First-principles data

Within TASK on r2SCAN geometries, the F-43m phase of GaAs with Zr-for-Ga substitution at 6.25% of the Ga positions (doping level 1.4×10²¹ cm⁻³) (periodically repeated neutral dopants, lattice constants fixed at the undoped r2SCAN values, no SOC) (remark: not checked against measurements) is found to have a computed band center of the majority-spin Zr d states within the gap relative to E_VBM of 1.51 eV, a computed low-energy edge of the majority-spin zirconium d level in the forbidden gap, referenced to the valence band top of 1.32 eV, a computed E_top(Zr d, majority spin, in gap) − E_VBM of 1.65 eV, an occupation of the majority-spin Zr d level in the band gap of 49 % and a localisation on the Zr atom of the majority-spin in-gap Zr d band of 70 %.